With PBEsol, we obtain for substitutional Fe on the Mo site (site 1 of 2) in MoSiC₂ [P3m1, no. 156] (substituted fraction x = 1/8) a substitution energy of 0.35 eV.
Calculations on a film, in (110) orientation, of intermetallic Mn₂PdNi (thickness t ≈ 8 Å (ordered-cell indices), Co substitution at the outermost Mn sites) with r2SCAN yield an average DOS within approximately ±0.2 eV of the Fermi level of 0.604 states/eV per atom, a spin polarisation near the Fermi level of -43.13 % and a largest single-site spin moment (m_max) of 3.725 μB.